DFT results

When Ti₃Co₃RuAl (C222₁) is calculated with PBEsol, the bulk modulus is 186 GPa.
When TiAl3-type VPt₃ is calculated with PBEsol, the density of states within about 0.4 eV of the Fermi level is 0.950 states/eV per atom, the spin polarisation near the Fermi level is 16.70 % and the largest spin moment on one atom is 0.504 μB. As measured, VPt3 (phase not stated) has an ordered moment of 1 μB (for V, 1.7 K, atomically ordered).
We ran r²SCAN on a two-dimensional crystal of CoC₄N₂H₄Cl₂ (Cmmm) (2 layers) and found that its net moment is 0.23 μB/atom.
When a (101)-oriented film of Ca₂LaAu₂ (about 8 Å thick (on the ordered crystal's own axes), with Mg for the outermost Ca) is calculated with rMS-RPBEl, the work function is 2.94 eV.
When a Cd_Cu center in Ag₃CuF₈ (R3̄m) (1 in 4) is calculated with PET-OMat-S (machine-learned potential), the substitution energy is -1.42 eV.
We ran r²SCAN on IrNiGe₂Si₂ (R3̄m) and found that its density of states within about 0.4 eV of the Fermi level is 0.283 states/eV per atom.
We ran BEEF-vdW on a neutral Cd interstitial in MgCd5Te6 (P-4m2) (24-atom cell, from the pure elements) (remark: doubtful) and found that its defect formation energy is 1.55 eV.
We ran PBEsol+D3 on a neutral V_P center (site 5 of 7) in Ga₄B₃P₇ (Cm) (42-atom cell) (remark: doubtful: the moment doesn't fit the electron count, so bands are partly filled on this k-mesh) and found that its net spin moment of the cell is 0.873 μB and its largest spin moment on one atom is 0.101 μB.
When Sr₃CaAg₈Al₈ (I4mm) is calculated with PET-MAD-S 1.6 (machine-learned potential), the bulk modulus is 60 GPa.
We ran r²SCAN on the (0001) surface plane of MoIr₃ (P6₃/mmc) (4.4 Å film) and found that its surface energy is 2.64 J/m2.
When a Si_Ga center in Hf₂TiGa₂ (P4/mbm) (1 in 12) is calculated with SevenNet-l3i5 (machine-learned potential), the substitution energy is -0.95 eV.
When the (112̄0) surface plane of Al₄AsSb₃ (P3m1) (4.3 Å film) is calculated with EV93, the electron affinity is 3.33 eV.
When the (100) surface plane of Ca₂MgPAs (Cmc2₁) (8.4 Å film) is calculated with r²SCAN+rVV10, the surface energy is 1.21 J/m2.
We ran LDA on a neutral Te vacancy (site 3 of 7) in Cd6HgTe7 (R3m) (42-atom cell, from the pure elements) (remark: doubtful: it includes the strain energy of another functional's geometry) and found that its defect formation energy is 3.22 eV.
We ran LDA on IrCoCu₂Al₆ (P3m1) and found that its density of states within about 0.4 eV of the Fermi level is 0.285 states/eV per atom.
We ran r²SCAN+rVV10 on Sr2La4Sn3O2 (I4/mmm) and found that its energy of formation is -1.70 eV/atom.